Pt_Ga in ZB GaAs (charge 0, spin 3/2, about Td symmetry, nucleus: As with 1 Pt at 2.44 Å and 3 Ga at 2.45 to 2.46 Å, 2.44 Å from the atom with the most spin, mean of 4 alike) was studied in DD-PBE0 on HSE06 geometries (remark: the ground state is unsure; the isotropic part lacks core polarization), where its isotropic ⁷⁵As hyperfine coupling a equals 54.1 MHz and its axial ⁷⁵As hyperfine coupling b (A∥ = a + 2b) equals 20.1 MHz.